crystal	symmetry	method	remark	result
CuPt-type In0.5Al0.5P	-	r²SCAN	-	wavenumber of the lowest-lying optical phonon at the Brillouin zone centre (negative if imaginary) 82.67 cm-1; κ_l,avg (300 K) 42.04 W/(m K); κ_lat ⊥ c at 300 K 47.82 W/(m K); c-axis component of the lattice thermal conductivity tensor at 300 K 30.48 W/(m K); mean κ_lat of the monoisotopic crystal at T = 300 K 42.24 W/(m K)
tetragonal HfRuCuSi2	I-4m2	MACE-MPA-0 (machine-learned potential)	without LO-TO splitting	highest Γ-point phonon frequency 468 cm-1